First-principles data

MACE-MPA-0 (machine-learned potential) predicts that TiWRuCu [P4mm] has an elastic constant C44 of 86.11 GPa, a Poisson's ratio (Hill average) of 0.348, a longitudinal speed of sound in a polycrystal of 5.095 km/s, a transverse speed of sound in a polycrystal of 2.460 km/s and an elastic Debye temperature of 338.2 K.

r²SCAN+rVV10 predicts that fluorite calcium fluoride (under biaxial strain of -3% in the (001) plane, other dimensions fixed) has a calculated band gap of 8.16 eV. When unstrained CaF2 (Fm-3m) is measured, the band gap is 12.5 eV.